wurtzite GaN [P63mc], Zn on Ga's site next to a vacancy of N, net spin 0 μB at charge +2 and 1 μB at charge +1
functional: DFT (r2SCAN)
remark: one charge is never the lowest (negative U); from an extrapolated curve; such barriers missed their lab check, and real ones can be far lower
classical electron-capture energy barrier from the crossing of the configuration-coordinate curves, initial charge +2: 0.32 eV

4H-SiC, substitutional magnesium impurity at the silicon site next to a carbon self-interstitial (Mg_Si–C_i), Si k-site, spin moment 1 μB at q = +1, 0 μB at q = 0, not the ground-state structure at q = +1 but a metastable one
functional: hybrid DFT (HSE06)
remark: such barriers missed their lab check, and real ones can be far lower
classical thermal barrier for hole capture from the 1D configuration-coordinate model, starting charge state 0: 0.00 eV
Marcus barrier for hole capture in charge state 0: 0.01 eV

ZrHfO4 [#7], substitutional aluminum impurity at the zirconium site next to interstitial hydrogen (Al_Zr–H_i), total magnetic moment 1 μB for q = +1 and 0 μB for q = 0
functional: DFT (r2SCAN)
remark: the same atoms are lower as another defect; one charge would lose its carrier to a band; the host also self-traps holes; from an extrapolated curve; such barriers missed their lab check, and real ones can be far lower
classical thermal barrier for hole capture from the 1D configuration-coordinate model, starting charge state 0: 0.36 eV
Marcus barrier for hole capture in charge state 0: 0.38 eV

Si, substitutional platinum atom next to interstitial fluorine (Pt_Si–F_i), spin state with total moment 0 μB for defect charge +1 and 1 μB for defect charge 0, metastable form of the defect at charge +1
functional: HISS
remark: from an extrapolated curve; such barriers missed their lab check, and real ones can be far lower
classical electron-capture energy barrier from the crossing of the configuration-coordinate curves, initial charge +1: 0.70 eV
classical thermal barrier for hole capture from the 1D configuration-coordinate model, starting charge state 0: 0.66 eV

monoclinic HfO2 [#14], substitutional nitrogen impurity at the oxygen site next to an oxygen-site vacancy (N_O–V_O), first O site 4-coordinate by Hf, mean 2.20 Å, second O site 3-coordinate by Hf, mean 2.08 Å, spin-only moments 1 μB (charge 0) and 0 μB (charge -1), charge -1 in a higher-lying local minimum
functional: hybrid DFT (HSE06)
remark: such barriers missed their lab check, and real ones can be far lower
classical electron-capture energy barrier from the crossing of the configuration-coordinate curves, initial charge 0: 0.02 eV
Marcus barrier for electron capture in charge state 0: 0.01 eV